{"formula": "reaction SiOCH3* → CH3O* + Si* on Si-terminated ZrSi2(021) (axes c < a < b)", "xc": "RPBE//rev-vdW-DF2", "remark": "not checked against measurements", "reaction energy (each species adsorbed separately) [eV]": -0.14}
{"formula": "cubic ordered Ga0.75Al0.25P", "sg": "P-43m, #215", "case": "palladium-for-aluminum substitution (Pd_{Al}), ordered phase of the alloy, optimal growth conditions for incorporation, chemical potentials of -0.74 eV (Pd) and -1.12 eV (Al) relative to their elemental references", "xc": "r2SCAN with HSE06 band edges", "remark": "the defect may not keep this charge in a larger cell; not checked against measurements", "formation energy with Fermi level at valence band top (charge +3) [eV]": 2.34}
{"formula": "c-BAs", "case": "hydrogen at an interstitial site complexed with a silicon-for-arsenic substitution (H_{i}–Si_{As}), charge 0, Cs symmetry, local vibrational mode: the 9th highest of 9, in a phonon gap", "xc": "r²SCAN", "share of the mode's kinetic energy (on a nearby As, the 3rd highest in share of 3 such)": 0.03, "angle of the motion from a ⟨110⟩ direction (for the defect's Si) [degrees]": 7}
{"formula": "one Ar atom on free-standing graphene with a trivacancy", "xc": "transition-state theory on RPBE-D3(0) on r2SCAN+rVV10 geometries", "remark": "not checked against measurements; assumes that the spin changes freely; rough, by a factor of ten or more; no tunnelling", "log10 of the rate of crossing the barrier through the sheet in s⁻¹ (per opening, from the gas at 1 bar, 25 °C)": -86.0, "log10 of the rate of crossing the barrier through the sheet in s⁻¹ (per opening, from the gas at 1 bar, 400 °C)": -35.0}
{"formula": "gaseous Mo(CO)5(PMe3)", "case": "name: pentacarbonyl(trimethylphosphine)molybdenum", "xc": "binary-encounter-Bethe (BEB) theory on G0W0 levels//ωB97X-D3(BJ)", "remark": "not checked against measurements", "total electron-impact ionization cross section at 50 eV [Å²]": 32.3, "total electron-impact ionization cross section at 70 eV [Å²]": 34.6, "total electron-impact ionization cross section at 100 eV [Å²]": 34.2, "total electron-impact ionization cross section at 200 eV [Å²]": 27.8, "total electron-impact ionization cross section at 500 eV [Å²]": 16.7, "total electron-impact ionization cross section at 1000 eV [Å²]": 10.2}
{"formula": "non-crystalline In-Ga oxide of metal composition In:Ga = 3:1", "case": "O atom (bonded to 3 In and 1 Ga; 3.00 Å from the defect) at interstitial H (charge -1; as a hydroxyl; nearest metals In at 2.6 Å, In at 2.6 Å, In at 2.7 Å, In at 2.7 Å and In at 3.1 Å)", "xc": "r²SCAN", "remark": "such values missed their lab check; a learned potential made the glass; metals trap two of the electrons, and in HSE06 such forms are almost never as stable as charge +1; includes a lasting rearrangement of the glass", "quadrupole coupling C_Q of ¹⁷O [MHz]": -2.67, "field-gradient asymmetry η": 0.59}
{"formula": "thermal ALD of ZrAl3 on Al-terminated D023-ZrAl3(110) from Zr(CH3O)(MeCp)2(CH3), then Al(C2H5)3", "case": "doses: 10 Pa for 2 s then 100 Pa for 10 s, with 5 s purges", "xc": "a mean-field microkinetic model on RPBE//rev-vdW-DF2 (worse than guessing on published processes)", "remark": "this model missed its lab check; the model has no sink for the precursor's carbon, so any that stays limits growth; no growth of ZrAl3, with solid C favoured; that may be false, as this functional puts deposition too far uphill", "net Al growth per cycle (200 °C) [atoms/nm²]": 0.00, "net Zr growth per cycle (200 °C) [atoms/nm²]": 0.00}
{"formula": "5-layer MoSe2 (AbA/CaC/BcB/CaC/AbA stacking)", "case": "anion positions in capital letters, lowest atomic plane first", "xc": "HSE06 on r2SCAN+rVV10 geometries", "remark": "not checked against measurements", "calculated band gap [eV]": 1.51}
{"formula": "monoclinic ZrO2", "case": "strontium-for-zirconium substitution (Sr_{Zr}), μ_tot(q = +1) = 1 μB, μ_tot(q = 0) = 0 μB", "xc": "r²SCAN", "remark": "the same atoms are lower as another defect; from an extrapolated curve; such values missed their lab check", "relaxation energy (charge +1, from the geometry of charge 0) [eV]": 0.81, "Huang Rhys factor (charge +1, from the geometry of charge 0)": 26}
{"formula": "hexagonal GaN", "sg": "P63mc, #186", "case": "lattice N atom given an initial recoil energy, wurtzite, coordinated by 4 Ga, 192-atom supercell at 0 K, recoil direction about 3° from [000-1] and 3° from the direction to a bonded neighbor, impact parameter 0.1 Å with the Ga atom 1.9 Å ahead, single trajectory at a recoil energy of 74 eV", "xc": "r2SCAN molecular dynamics", "remark": "the pseudopotentials are a few % off in the closest collision", "kinetic energy of the struck atom (at 26.28 fs) [eV]": 14.88, "kinetic energy of the struck atom (at 38.68 fs) [eV]": 8.82, "kinetic energy of the struck atom (at 57.78 fs) [eV]": 6.10, "kinetic energy of the struck atom (at 87.9 fs) [eV]": 0.25, "kinetic energy of the struck atom (at 131.81 fs) [eV]": 0.30, "kinetic energy of the struck atom (at 194.32 fs) [eV]": 0.70}
{"formula": "rearranged form of amorphous Al2O3 with F, after adsorbing 5.4 HF per nm²", "case": "removal of one surface atom as H2O(g), 1.11 nm² cell", "xc": "HSE06//r2SCAN+rVV10", "remark": "not checked against measurements; a rebuilt layer, which a real surface needn't reach; an upper bound; one patch of a glass that a learned potential made", "removal energy (at the easiest site found, with any ligands taken from the surface) [eV]": 1.03}
{"formula": "CH3–Si(111) with one CH3 on every atop site", "case": "band of the Si-C stretch of CH3 bonded to Si (9 modes per cell), lateral cell size 1.2 nm²", "xc": "r2SCAN+rVV10", "remark": "not checked against measurements", "infrared intensity (per cell, field normal to the surface) [km/mol]": 26}